compound, symmetry, method, result
As2 Ba2 Sc1, "Ibam, #72", r²SCAN+rVV10, mean Bader basin volume (Ba) 31.0 Å³; mean Bader basin volume (Sc) 12.7 Å³; mean Bader basin volume (As) 43.0 Å³
B24 C1 Li2, "P-4n2, #118", r2SCAN, mean Bader basin volume (Li) 2.7 Å³; mean Bader basin volume (B) 7.4 Å³; mean Bader basin volume (C) 13.8 Å³
Cu1 In2 O6 Sb1, "R3, #146", r2SCAN, mean Bader basin volume (Cu) 13.3 Å³; mean Bader basin volume (In) 12.1 Å³; mean Bader basin volume (Sb) 9.3 Å³; mean Bader basin volume (O) 13.1 Å³
Au1 Cu4 Ge3 La2, "P-4m2, #115", r2SCAN, mean Bader basin volume (La) 21.5 Å³; mean Bader basin volume (Cu) 14.7 Å³; mean Bader basin volume (Au) 22.2 Å³; mean Bader basin volume (Ge) 20.1 Å³
C14H10Hg2S2, "P-1, #2", r²SCAN+rVV10, mean Bader basin volume (Hg) 26.9 Å³; mean Bader basin volume (C) 12.1 Å³; mean Bader basin volume (H) 6.3 Å³; mean Bader basin volume (S) 23.8 Å³
Ba3 Mn2 O9 W1, "P-3m1, #164", r²SCAN+U, mean Bader basin volume (Ba) 20.8 Å³; mean Bader basin volume (Mn) 8.1 Å³; mean Bader basin volume (W) 8.4 Å³; mean Bader basin volume (O) 12.3 Å³
Ce1 F5 Li1, "I41/a, #88", r2SCAN, mean Bader basin volume (Li) 3.0 Å³; mean Bader basin volume (Ce) 14.1 Å³; mean Bader basin volume (F) 13.7 Å³
Ba1 Bi2 Ca1 Hg1, "Cmc21, #36", r²SCAN+rVV10, mean Bader basin volume (Ba) 31.0 Å³; mean Bader basin volume (Ca) 15.5 Å³; mean Bader basin volume (Hg) 31.1 Å³; mean Bader basin volume (Bi) 46.6 Å³
Ti4WAu3, P4/mmm, r2SCAN, mean Bader basin volume (Ti) 10.6 Å³; mean Bader basin volume (W) 21.4 Å³; mean Bader basin volume (Au) 23.7 Å³
SrAu5Ga, I-4m2, r2SCAN, mean Bader basin volume (Sr) 17.0 Å³; mean Bader basin volume (Au) 21.5 Å³; mean Bader basin volume (Ga) 14.3 Å³
Ba1 F5 Y1, "P-1, #2", r2SCAN, mean Bader basin volume (Ba) 22.8 Å³; mean Bader basin volume (Y) 11.8 Å³; mean Bader basin volume (F) 13.7 Å³
Ni1 Pd2 Si1, "Cmcm, #63", r2SCAN, mean Bader basin volume (Pd) 15.5 Å³; mean Bader basin volume (Ni) 11.7 Å³; mean Bader basin volume (Si) 9.7 Å³